When W<sub>3</sub>MoS<sub>7</sub>Te [P3m1, no. 156] is calculated with HSE06+D3(BJ), the theoretical widest gap near the Fermi level is 0.733 eV and the theoretical gap between filled and empty levels is 0.733 eV.
When the (010) surface plane of Y<sub>6</sub>BS<sub>5</sub> [C2/m, no. 12] (11.6 Å film) is calculated with DFT (r2SCAN), the work function is 2.38 eV.
We ran DFT (r2SCAN) on the calcium hafnium oxide CaHfO<sub>3</sub> [Cmcm, no. 63] and found that its lattice constant a is 7.967 Å, its lattice constant b is 8.032 Å and its lattice constant c is 8.041 Å.
We ran hybrid DFT (HSE06) on a neutral niobium vacancy (4-fold site) in niobium sulfide Nb<sub>5</sub>S<sub>2</sub> [P-1, no. 2] (28-atom cell, S-rich) (remark: doubtful: it includes the strain energy of another functional's geometry) and found that its formation energy is 0.98 eV.